Calculated properties

PtFe (space group Pmma) was studied in r²SCAN, where its states at the Fermi level equals 0.52 per eV per atom.